With r²SCAN+rVV10, we obtain for Rb₂MgNpS₄ (space group P2/m, No. 10) an electron effective mass along b of 2.7 mₑ and an electron effective mass along [100] of 24 mₑ.